At the PET-OMAD-S (machine-learned potential) level, TaTiMoP3 in R3 shows an E_form of -1.02 eV/atom. At the HSE06 level, SnBaKRbI6 in R3, #146 shows an E_form of -1.48 eV/atom. At the SCAN level, ordered YIn1.5Ga1.5N4 in P3m1, #156 (remark: doubtful: it includes the strain energy of another functional's geometry) shows an E_form of -0.57 eV/atom. At the SCAN+rVV10 level, Sr2PdGe in Amm2 (remark: doubtful: it includes the strain energy of another functional's geometry) shows an E_form of -0.69 eV/atom. At the LDA level, AgYCaTe3 in Cmcm, #63 (remark: doubtful: it includes the strain energy of another functional's geometry) shows an E_form of -1.14 eV/atom. At the r2SCAN level, GaAl2As2Bi in I-4m2, #119 shows an E_form of -0.31 eV/atom. At the r2SCAN level, Pt2NaTe3 in R-3m, #166 shows an E_form of -0.59 eV/atom. According to rVV10, ordered In0.25Al0.25Ga0.5Te0.25Se0.75 in Cm, #8 has an E_form of -0.49 eV/atom. At the MACE-MPA-0 (machine-learned potential) level, Ta3Nb3Pt2 in Pmm2 shows an E_form of -0.42 eV/atom. At the PBEsol level, Mg4ScAg in P4/mmm shows an E_form of -0.10 eV/atom. According to PBEsol, TiWHfN3 in P-3m1, #164 has an E_form of -1.26 eV/atom. According to HSE06, Pb5C4Ge in I-4, #82 has an E_form of 1.33 eV/atom. According to HSE06, Ga5Mg in P-62m, #189 (remark: doubtful: it includes the strain energy of another functional's geometry) has an E_form of 0.02 eV/atom. At the LAK level, Al4NiPdY2 in Amm2, #38 (remark: doubtful: it includes the strain energy of another functional's geometry) shows an E_form of -0.70 eV/atom. At the LDA level, indium vanadate-V shows an E_form of -2.38 eV/atom. According to r2SCAN, MoGeSi in C2/m has an E_form of -0.26 eV/atom. At the r2SCAN level, Al2Ga3P3Se3 in Pm shows an E_form of -0.71 eV/atom. According to r2SCAN, CoMgO2 in P4/mmm, #123 (remark: not the ground state; doubtful: the run may have ended in a false, metastable or unconverged electronic or spin state) has an E_form of -1.98 eV/atom. At the SevenNet-0 (machine-learned potential) level, InHf4LiC2 in P-6m2, #187 shows an E_form of -0.61 eV/atom. According to LAK, RuW2Ta in F-43m, #216 has an E_form of -0.07 eV/atom. At the vdW-DF2 level, Ru2Ni3Ag in P4/mmm (remark: doubtful: it includes the strain energy of another functional's geometry) shows an E_form of 0.29 eV/atom. At the PBEsol level, AlInMg5 in P4/mmm, #123 shows an E_form of 0.04 eV/atom. According to AM05, Ca2AuO2Br in R-3m has an E_form of -2.02 eV/atom. At the SevenNet-0 (machine-learned potential) level, Ir7Fe in Fm-3m, #225 (remark: not the ground state) shows an E_form of 0.01 eV/atom.